DFT results

BaBi₂O₄ (space group R3̄m) by r2SCAN+D4 → formation energy -1.8 eV/atom
S₂Se₃SnTeW₂ (space group Cm) by rVV10 → formation energy -0.3 eV/atom
AsGa₃InPSb₂ (space group Pmm2) by DFT (PBEsol) → formation energy -0.2 eV/atom
Al₂GaInSb₄ (space group I4̄) by DFT (LDA) (remark: doubtful: it includes the strain energy of another functional's geometry) → formation energy -0.2 eV/atom
AsBi₃Mg₂ (space group C2) by PET-OMat-S (machine-learned potential) → formation energy -0.1 eV/atom
CaLa₂Se₄ (space group Fd3̄m) by DFT (r2SCAN) → formation energy -2.2 eV/atom
L21 AlFe₂Ta by WC → formation energy -0.5 eV/atom
RhAsSe (space group P213) by DFT (PBEsol) → formation energy -0.6 eV/atom
Ba4Li3AgSb4 (space group Imm2) by DFT (r2SCAN) → formation energy -1.1 eV/atom
AlGaLa (space group C2/m) by DFT (LDA) → formation energy -0.6 eV/atom
Pb₂Se₃Sn (space group P3̄m1) by hybrid DFT (HSE06) → formation energy -0.5 eV/atom
AlCuPtTa (space group F4̄3m) by MACE-MPA-0 (machine-learned potential) → formation energy -0.4 eV/atom
Al₃Ni₂V (space group P4/mmm) by DFT (r2SCAN) → formation energy -0.5 eV/atom
S₃SeZr₈ (space group Imm2) by DFT (r2SCAN) → formation energy -1.2 eV/atom
AlCu₂GaSe₄ (space group I4̄2m) by MACE-MPA-0 (machine-learned potential) → formation energy -0.6 eV/atom
Ga₅InP₆ (space group P4̄m2) by DFT (LDA) (remark: doubtful: it includes the strain energy of another functional's geometry) → formation energy -0.4 eV/atom